First-principles data

KLi2BN2 (space group I4/mmm, no. 139) / DFT-PBEsol / average electron effective mass 0.50 m_0
Zn6SSe4Te (space group P3m1) / DFT-PBE / average electron effective mass 0.09 m_0
MgCdZn2O4 (space group Amm2, no. 38), +0.8% [010] uniaxial strain / DFT-r2SCAN / average electron effective mass 0.23 m_0
NaH6TeO6F (space group R3), -2.4% uniaxial strain along [0001] / DFT-PBEsol / average electron effective mass 0.73 m_0
HfSnTe2Se2 (space group C2), +0.75% uniaxial strain along [100] / DFT-PBE / average electron effective mass 0.59 m_0
BiBr (space group C2/m), on the lattice of BiI / rVV10 (remark: doubtful: the gap is so narrow that the bands may be inverted) / average electron effective mass 0.13 m_0
rhombohedral BaTiO3 / GLLB-SC / average electron effective mass 1.60 m_0 [experimental value: BaTiO3 (P4mm): electron mass 6.5 m_e (n-type)]
NaLaZr2O6 (space group I-42m, no. 121) / mBJ / average electron effective mass 4.06 m_0
La4O4SSe (space group P2/m) / DFT-PBEsol (remark: doubtful) / average electron effective mass 0.89 m_0
ScY2AlN4 (space group P-42m, no. 111) / revTPSS / average electron effective mass 0.32 m_0
CdZnSnO4 (space group Imma) / WC / average electron effective mass 0.17 m_0
alpha-quartz GeO2 (space group P3_221, no. 154), (0001) biaxial strain, ε = +2% / LAK / average electron effective mass 0.40 m_0
YbMg2SbBi (space group P3m1), -1.5% uniaxial strain along [0001] / DFT-PBE / average electron effective mass 0.25 m_0
wurtzite AlN (space group P63mc), -2.4% biaxial strain in the (10-10) plane / WC / average electron effective mass 0.30 m_0
MgCdGa4O8 (space group F-43m, no. 216), -2% [110] uniaxial strain / AM05 / average electron effective mass 0.24 m_0
ordered W0.75Mo0.25Se2 (space group Imm2, no. 44), (001) biaxial strain, ε = -0.5% / PBE+D3(BJ) (remark: doubtful) / average electron effective mass 0.47 m_0
Sc3InN4 (space group R-3m), +1.6% biaxial strain in the (0001) plane, other dimensions held / DFT-PBE / average electron effective mass 0.45 m_0
CuGaBr4 (space group P2/m, no. 10) / PBE+D3(BJ) (remark: doubtful: the gap is so narrow that the bands may be inverted) / average electron effective mass 1.28 m_0
Mg2TiGeO6 (space group R3, no. 146), at 5 GPa / DFT-PBE / average electron effective mass 1.43 m_0
In5Cl9 (space group R-3c, no. 167), (0001) biaxial strain, ε = +2.4% / LAK / average electron effective mass 0.66 m_0
chalcopyrite NaPN2 (space group I-42d, no. 122), (001) biaxial strain, ε = -0.8% / DFT-PBE / average electron effective mass 0.87 m_0
Sr2HfTiO6 (space group P4/mmm), at 8 GPa / DFT-PBEsol / average electron effective mass 0.58 m_0
CdMnSSe (space group Cm, no. 8) / SCAN / average electron effective mass 0.12 m_0
SnMgO2, sheet, +1% biaxial strain in its plane / DFT (LDA) (remark: doubtful: it relaxed to a cell whose proportions differ from the given one's by over 8%) / average electron effective mass 0.80 m_0